Calculated properties

Within vdW-DF-cx, AlCu (space group P4/mmm) (+2.25% biaxial strain in the (001) plane) (remark: doubtful) is found to have an energy relative to the unstrained cell of 6.068 meV/atom.
Within GGA-PBE, TiNbSe2Te2 (space group Pm) is found to have a volume of 27 Å³ per atom.
GeHf2O6 (space group C222) was studied in HSE06 hybrid DFT, where its calculated band gap equals 6.0 eV.
Ti3Co3GeSi2 (space group P-62m) was studied in GGA-PBEsol, where its magnetic moment equals 0.0 μB per atom.
InGa2AlO6 (space group R3) (-1.5% biaxial strain in the (0001) plane) was studied in HSE06@PBE, where its calculated smallest direct gap equals 4.676 eV.
GaSc3N4 (space group P-43m) was studied in GGA-PBE, where its bulk modulus equals 142 GPa.
Within PBE+D3(BJ), Ca2AlSb (space group Amm2) (remark: doubtful: it includes the strain energy of another functional's geometry) is found to have a formation energy of -0.6 eV per atom.
rhodium sesquisulfide (Rh2S3) (space group R-3c) (at 6 GPa) was studied in MACE-MPA-0 (machine-learned potential) (remark: without LO-TO splitting), where its highest zone-center phonon equals 341 cm⁻¹.
Cu4ICl3 (space group P-43m) was studied in r2SCAN meta-GGA (remark: without LO-TO splitting), where its highest zone-center phonon equals 222 cm⁻¹.
NiIn2 (space group I4/mcm) was studied in GGA-PBE, where its calculated band gap equals 0.0 eV.
Within GGA-PBEsol, In3GaSe4 (space group I422) (-2.4% biaxial strain in the (110) plane) is found to have a volume of 25 Å³ per atom.
In experiments on Al0.25Ga0.25In0.5P (alloy, F-43m) at ambient pressure, the band gap is 2.25 eV (disordered alloy, at direct-indirect crossover composition). In2GaAlP4 (space group R3m) (at 1 GPa) was studied in r2SCANh, where its calculated band gap equals 1.8 eV.
Within GGA-PBEsol, CsCl-type LaHg is found to have a density of states within about 0.2 eV of the Fermi level of 1.348 states/eV per atom and a mean Fermi velocity of 3.611 10⁵ m/s.
YGaSc2In2N6 (space group C2) (at 2 GPa) was studied in GLLB-SC, where its calculated smallest direct gap equals 2.936 eV.
Ca8MnGe2O14 (space group Imm2) was studied in PBE+U, where its formation energy equals -3.0 eV per atom.
Ba3SrZr2O8 (space group Amm2) (+3% uniaxial strain along [001], other dimensions held) was studied in GGA-PBE (remark: doubtful), where its electron effective mass equals 0.54 electron masses.
Within DFT-LDA, NiCo2Si (space group Fm-3m) is found to have a density of states within about 0.2 eV of the Fermi level of 1.414 states/eV per atom, a mean Fermi velocity of 1.687 10⁵ m/s, a spin polarisation near the Fermi level of -55.41 % and a largest spin moment on one atom of 0.533 μB.
ScPb2NbO6 (space group Pmm2) (+1.5% uniaxial strain along [010]) was studied in GGA-PBEsol, where its volume equals 14 Å³ per atom.
B2NP (space group P-6m2) was studied in rev-vdW-DF2, where its formation energy equals 0.1 eV per atom.
YAl3O6 (space group C2/m) was studied in r2SCAN meta-GGA, where its calculated smallest direct gap equals 5.167 eV.
Experiment gives unstrained Sb2Se1.5Te1.5 (alloy) an optical gap of 0.09 eV (optical properties). Sb4Se3Te3 (space group Pmn21) (+1% biaxial strain in the (010) plane, other dimensions held) was studied in DFT-LDA, where its calculated band gap equals 0.3 eV.
GeSi2N4 (space group Pm) was studied in GGA-PBE (remark: doubtful: it includes the strain energy of another functional's geometry), where its formation energy equals -0.7 eV per atom.
Within r2SCAN meta-GGA, AgGaSSe (space group Pc) (P1 order with 50% unlike pairs) (remark: doubtful: it includes the strain energy of another functional's geometry) is found to have an energy relative to the I212121 order of 4.522 meV/atom.
manganese(II) selenide (MnSe) (space group P63/mmc) was studied in MACE-MPA-0 (machine-learned potential) (remark: without LO-TO splitting), where its highest zone-center phonon equals 172 cm⁻¹.